DFT results

According to DFT-HSE06, interstitial Fe in 4H-CSi (4H polytype, charge -1, spin 1/2, about C1 symmetry) has a total carbon spin population of 0.07 electrons, a total iron spin population of 1.02 electrons and a total silicon spin population of -0.09 electrons.
At the DD-PBE0 on HSE06 geometries level, interstitial H adjacent to a vacancy in diamond (C) (charge 0, spin 3/2, about C3v symmetry) (remark: a state with opposed spins is lower; not HSE06's ground state) shows a total carbon spin population of 2.81 electrons and a total hydrogen spin population of 0.19 electrons.